Calculated properties

| Crystal | Space group | System | Functional | Remark | Result |
|---|---|---|---|---|---|
| reactant complex of the gas-phase reaction CoCp(CO)2 + Si(OH)4 → Co(OSi(OH)3)(CO)2 + CpH | - | singlet; second reactant: a molecular model of a silanol, in a model with no Si-H; surface modeled: silica | ωB97M-V//ωB97X-D3(BJ) | not checked against measurements | ΔH(298 K) relative to separated reactants -28.4 kJ mol⁻¹ |
| rubidium–platinum neutral-atom pair in isolation | - | vs. Ecm, classical scattering on the repulsive part of V(r), lowest state found | scalar-relativistic r²SCAN | not checked against measurements | momentum-transfer cross section at 100 eV 4.99 Å²; momentum-transfer cross section at 300 eV 3.30 Å²; momentum-transfer cross section at 1000 eV 1.91 Å²; momentum-transfer cross section at 3000 eV 1.05 Å² |
| adsorbate-free In0.5Ga0.5As(110) | - | etch step HF(g) → F (on 1 In) + H (on 1 As) (HF splitting its H-F bond, starting over In and As), periodic slab with a lateral area of 1.46 nm² | r²SCAN+rVV10 | its k-points omit Γ, so the gap may be too wide; the alloy is an ordered stand-in | highest occupied level of the slab relative to the vacuum level before reaction -5.39 eV; slab LUMO energy vs. vacuum before the reaction step -3.75 eV |
| fcc Ir bicrystal boundary of asymmetric tilt type, 33.3° about [111], plane pair (-1 7 -6)/(-2 3 -1) | - | - | r²SCAN + Landauer transport | this method missed its lab check; may not be converged | AR 0.721 fΩ m²; 1 − T̄ for electrons incident from the (-1 7 -6) grain (T̄ = mean transmission probability) 59.0 %; 1 − T̄ for electrons incident from the (-2 3 -1) grain (T̄ = mean transmission probability) 59.3 %; area-normalized Landauer conductance 0.8201 ×10¹⁵ S/m² |
| gas-phase transition state en route from WO2Cl2 and Si2H6 to the addition product WO(SiH3O)(SiH3)Cl2 | - | on the singlet potential energy surface | ωB97X-D3(BJ) | - | absolute value of the imaginary frequency 224 cm-1; internuclear distance R(W–Si) of the additional bond between the two reactant fragments 2.84 Å; W–Si Mayer BO (additional inter-reactant bond) 0.28; overall charge on the first reactant's atoms by Hirshfeld (stockholder) partitioning -0.13 e |
| 4H-SiC | P63mc | Pt on Si's site, on the hexagonal site of Si, net spin 1 μB at charge +1 and 2 μB at charge 0 | HISS | the spin is unsure; such barriers missed their lab check, and real ones can be far lower | Marcus barrier for hole capture in charge state 0 0.79 eV |
| Ru(0001) with one fcc-bound H atom per top-layer Ru atom | - | N atom (bonded to 2 C and Zr; one of 3 alike) of intact adsorbed Zr(NMe2)4, adsorbed at a surface density of 0.99 × 10¹⁴ per cm² | PBEsol ΔSCF on r²SCAN+rVV10 geometries | its lab check passed, but had no case like this; partly dissociated, with a bond stretched by over 18%; a bond of the surface opens; the hole is probably overscreened in this small cell; a charge-transfer final state, so the main line may lie higher | N 1s binding energy (referenced to the Fermi level, calibrated to one measured line) 397.73 eV |
| RhH(CO)4/Rh(111) adsorption system | - | - | rev-vdW-DF2 | this method missed its lab check on binding energies; a bond is so stretched that an adsorbate may be little more than its pieces; some starts fell apart, so it may be short-lived | Gibbs adsorption energy within the harmonic approximation at 200 °C and 10 Pa -2.35 eV; Gibbs adsorption energy within the harmonic approximation at 300 °C and 10 Pa -2.05 eV; Gibbs adsorption energy within the harmonic approximation at 400 °C and 10 Pa -1.76 eV |
| gaseous FeOBr | - | name: bromooxoiron | ωB97M-V//ωB97X-D3(BJ) | - | change in anion energy upon geometry optimization from the neutral structure -0.07 eV |
| gas-phase dissociation Se(SiMe3)F⁻ (rearranged) → SeF⁻ + SiMe3 | - | - | ωB97M-V//ωB97X-D3(BJ) | not checked against measurements | 0 K dissociation energy 3.21 eV |
| LuPtSi | Pnma | after r2SCAN structural relaxation, unit cell with b < a < c | r²SCAN + SOC + Boltzmann transport with a constant relaxation time | the same calculation in r2SCAN missed its lab check on Hall coefficients for a constant mean free path; so anisotropic that a polycrystal's value can lie far from the mean | ordinary RH (B ∥ a, B → 0, 295 K) 5.87 ×10⁻¹⁰ m³/C; ordinary RH (B ∥ b, B → 0, 295 K) -0.594 ×10⁻¹⁰ m³/C; weak-field ordinary Hall constant at 295 K for a c-axis field (positive if hole-like) 3.56 ×10⁻¹⁰ m³/C; low-field ordinary Hall constant at 295 K, averaged over field directions (positive if hole-like) 2.94 ×10⁻¹⁰ m³/C |
| a free-standing (100) film of 8 cation layers cut from tetragonal (P42/nmc) ZrO2 | - | indexed on a 3.6 × 3.6 × 5.2 Å cell, at -1.5% biaxial strain, bare | PBEsol on r²SCAN+rVV10 geometries | not checked against measurements | energy of the corresponding bulk at the same strain with respect to unstrained monoclinic (P21/c) bulk 85.4 meV per cation |
| anatase TiO2:Sc,F (1 Sc replacing Ti, 1 F replacing O, 16-formula-unit cell) | - | energetically preferred among the configurations studied, free of stress, space group No. 25 (Pmm2), a ≤ b (ideal anatase host axes) | r²SCAN+rVV10 | not checked against measurements | lattice constant a 3.789 Å; cell length b 3.789 Å; lattice constant c 9.596 Å; volume per f.u. 34.44 Å³ |
| an isolated pair of neutral Ne and Co atoms | - | lowest electronic state found | scalar-relativistic r²SCAN | - | highest occupied one-electron energy level at an internuclear separation of 1.6 Å -4.21 eV; highest occupied one-electron energy level at an internuclear separation of 1.8 Å -4.31 eV; highest occupied one-electron energy level at an internuclear separation of 2 Å -4.20 eV; highest occupied one-electron energy level at an internuclear separation of 2.2 Å -4.15 eV; highest occupied one-electron energy level at an internuclear separation of 2.4 Å -4.14 eV; highest occupied one-electron energy level at an internuclear separation of 2.6 Å -4.15 eV |
| amorphous InGaZnO4 | - | Zn atom (bonded to 6 O; to 4 O without the defect; 2.45 Å from the defect) at interstitial H (charge +1; as a hydroxyl; nearest metals Zn at 2.5 Å, Zn at 2.5 Å, In at 2.6 Å, In at 2.8 Å and In at 3.1 Å) | DFT (r2SCAN) | not checked against measurements; a learned potential made the glass; includes a lasting rearrangement of the glass; without the cell's charged background, about 0.2 eV higher per unit of positive charge; with the core hole its sign may differ | initial-state ΔBE(Zn 1s) vs. the Zn mean in the defect-free film -0.03 eV; change in the atom's initial-state Zn 1s binding energy on introducing the defect 0.13 eV |
| Al (aluminium) | Fm-3m | Al-site P impurity at the edge dislocation (b = 1/2⟨110⟩), dislocation with b = 1/2⟨110⟩ lying along ⟨112⟩ in the (111) slip plane, defect–image distance 9.8 Å along the line | DFT-PBEsol | - | shortest interatomic distance to P in the bulk crystal 2.8 Å; Lowdin charge of P, bulk -0.01 e |
| C5H5 adsorbed on the Al/Ir-terminated IrAl(110) surface | - | simulation cell of 1.79 nm² in the surface plane | rev-vdW-DF2 | not checked against measurements | average formation energy per adsorbate at a coverage of 0.6 nm⁻², relative to gas-phase CH4 and H2 4.72 eV; average formation energy per adsorbate at a coverage of 1.1 nm⁻², relative to gas-phase CH4 and H2 4.73 eV; average formation energy per adsorbate at a coverage of 1.7 nm⁻², relative to gas-phase CH4 and H2 4.74 eV; average formation energy per adsorbate at a coverage of 2.2 nm⁻², relative to gas-phase CH4 and H2 4.76 eV; average formation energy per adsorbate at a coverage of 2.8 nm⁻², relative to gas-phase CH4 and H2 4.88 eV; average formation energy per adsorbate at a coverage of 3.9 nm⁻², relative to gas-phase CH4 and H2 5.11 eV |
| a single Mo adatom on Ta(110) with Zr in a quarter of its top layer | - | - | DFT-PBEsol | the same calculation in r2SCAN+rVV10 missed its lab check on metal adatoms; the added element's arrangement is assumed | adatom adsorption energy E_ads (gas-phase atom as zero, negative if bound) -5.936 eV |
| monolayer PtSe2 on monolayer SnS2 in antiparallel AbC AcB stacking | - | stacking sequence read from the bottom up, capital letters denote anions, lattice-matched by strain | r²SCAN+rVV10 | not checked against measurements | valence band maximum at 0.16 of the way from Γ to M relative to the upper vacuum level -5.927 eV; share of the VBM partial charge density in layer 1 from the bottom 0.00 %; share of the VBM partial charge density in layer 2 from the bottom 100 %; conduction band minimum at M relative to the top vacuum level -5.149 eV; CBM weight on layer 1 from the bottom 95 %; CBM weight on layer 2 from the bottom 5 % |
| gas-phase dissociative ionization e⁻ + GaH2(NMe3) → GaH(NMe3)⁺ + H + 2 e⁻ | - | - | ωB97M-V//ωB97X-D3(BJ) | not checked against measurements | thermochemical threshold Eth(0 K) 8.65 eV |
| zinc blende GeSi | F-43m | point defect P_Si, modeled as ordered, charge state q = +1 | DFT (r2SCAN) | - | isotropic on-site force constant of P 11.6 eV/Å² |
| monoclinic hafnium(IV) oxide | - | (C_O–Sc_Hf) defect complex, charge +2, at a 3-fold site of O, C1 symmetry, local vibrational mode: the 2nd highest of 2, mainly a stretch of O-C | PBEsol at r²SCAN's lattice | its lab check passed, but had no case like this; may lie within the host's longitudinal optical band | harmonic vibrational wavenumber 878 cm-1 |
| intermediate in the gas-phase ligand-exchange reaction Co(CH2CHCH2)(CO)3 + AlCl3 → CoCl(CO)3 + Al(CH2CHCH2)Cl2 | - | singlet, both breaking and forming bonds present | ωB97X-D3(BJ) | - | length of the Co–C bond that is cleaved in the reaction 2.12 Å; Co–C Mayer BO (bond cleaved in the reaction) 0.85; length of the Al–Cl bond that is cleaved in the reaction 2.19 Å; Al–Cl Mayer BO (bond cleaved in the reaction) 0.85; Co–Cl distance (bond formed in the reaction) 2.42 Å; cobalt-chlorine bond order from Mayer analysis for the bond that the reaction forms 0.42 |
| hydroxylated α-Al2O3(0001) slab bearing 15.3 bridging OH per square nanometer of surface | - | band of the O-H stretch of hydrogen-bonded OH bonded to two Al and Hf (the lower in wavenumber of 2 such; one mode per cell) at the reacting site after the step O-HfCl3* + H2O → O-HfCl2(OH)* + HCl (earlier: HfCl4 binds at O-H and loses Cl as HCl), lateral cell size 1.4 nm² | r²SCAN+rVV10 | such values missed their lab check in r2SCAN+rVV10; the product may have lower forms; rough for a hydrogen-bonded group | anharmonic vibrational frequency in the Morse approximation 3151 cm-1 |
| otherwise clean GaAs(111)A-2×2 | - | reaction AsH3(g) + CH3* → AsH2* + CH4(g) (exchange with a surface group; the molecule's H atom bonds to the surface group's C atom, and the rest of the molecule stays on the surface) at a surface Ga atom, a neighbouring As bears H, 1.66 nm² cell | r²SCAN+rVV10 | - | d(H–C) at the TS (bond formed) 1.46 Å; transition-state interatomic distance of the As–H bond broken in the reaction 1.80 Å; transition-state interatomic distance of the Ga–C bond broken in the reaction 2.18 Å; lower limit of the transition-state imaginary frequency 1129 cm-1 |
| amorphous ternary oxide containing gallium and zinc in a mole ratio of 1 to 1 | - | O atom (neighbours Ga at 1.89 Å (which has 4 O), Zn at 2.02 Å (3 O), Ga at 2.04 Å (4 O), Zn at 2.19 Å (4 O); 2.15 Å from the defect) at an O vacancy (charge +1; the missing O was bonded to 1 Ga and 2 Zn; nearest metals Ga at 1.6 Å, Zn at 1.9 Å, Zn at 1.9 Å, Zn at 3.4 Å and Zn at 3.5 Å) | HSE06 on r²SCAN geometries | a learned potential made the glass; this form is never the stable one in HSE06 | spin-up minus spin-down s-electron count in the atomic PAW sphere 0.009 electrons; p contribution to the atom's net spin in its projector augmented-wave (PAW) sphere 0.043 electrons |
| amorphous indium gallium zinc oxide (In:Ga:Zn = 2:1:1 in atomic ratio) with interstitial oxygen | - | at a site where it rests at charge 0 as a peroxide ion, with O bonded to Ga at 1.87 Å, In at 2.22 Å, and O bonded to Zn at 2.12 Å, In at 2.13 Å, In at 2.50 Å, Fermi level at the conduction band minimum, against ½O2 | DFT (r2SCAN) | a learned potential made the glass; not checked against measurements, and a related check on crystals missed; a single hole may be bound too weakly; one site in one model; includes a lasting rearrangement of the glass | energy required to form the defect in charge state -1 0.39 eV |
| silver–lead neutral-atom pair in isolation | - | most stable electronic state found, E = 0 for the dissociated atoms | scalar-relativistic CCSD(T) | not checked against measurements; lacks spin-orbit coupling, which matters here | interatomic potential at 2 Å 2.530 eV; interatomic potential at 2.2 Å -0.189 eV; interatomic potential at 2.4 Å -1.257 eV |
| lone Na atom on a free-standing graphene membrane with a 21.8° tilt grain boundary consisting of pentagons and heptagons | - | - | rev-vdW-DF2 on r²SCAN+rVV10 geometries | not checked against measurements | through-sheet diffusion barrier from where the atom lands 9.64 eV |
| otherwise clean Si(001)-2×1 | - | reaction H* + H* → H2(g) (recombinative desorption) at neighbouring atoms of two dimers in one row (Si-H and Sn-H), 2.36 nm² cell | HSE06-D3(BJ)//r²SCAN+rVV10 | not checked against measurements; a state with two lone dangling bonds may have a lower, spin-polarized form | E_rxn to fully separated products 1.02 eV; reaction energy, final state = products on the surface before desorption 1.18 eV |
| H–Si(100)-2×1 (two H per dimer, one on each Si) | - | ordered monolayer of the alkene C8H7F9 (Si-H* + R-CH=CH2 → Si-CH2CH2R*, R = 1H,1H,2H,2H-perfluorohexyl), 3.38 molecules per square nanometre, with 2 in the computational cell | rev-vdW-DF2 | not checked against measurements | grafting energy per molecule from the vapour onto the ungrafted surface (favourable when negative) -1.87 eV; areal reaction energy ΔE/A (uncoated surface and gas as reference, ΔE < 0 favorable) -6.3 eV/nm² |
| non-crystalline Si3N4 with 4.3 surface NH2 and 4.3 surface NH per square nanometer | - | 1,2,4-triazole adsorbed, A = 1.16 nm², P = 10 Pa | transition-state theory on r²SCAN+rVV10 | not checked against measurements; one patch of a glass that a learned potential made; the slab has a lower form | log10(equilibrium coverage) of the molecularly adsorbed species at 250 °C, as a fraction of sites and with reactions neglected -3.3 |